{"compound": "O at the Σ19 (116)[1-10] symmetric tilt grain boundary in bcc W", "system": "interstitial, 3.23 solute atoms per nm²", "method": "r²SCAN + Landauer transport", "remark": "this method missed its lab check on pure metals' clean boundaries; the functionals differ widely on the added resistance; may not be converged", "added area-specific resistance vs. the undoped boundary [fΩ m²]": 0.010, "area-specific resistance [fΩ m²]": 1.31, "mean reflection coefficient for electrons [%]": 53.4, "specific Landauer conductance (per unit area) [×10¹⁵ S/m²]": 0.4086}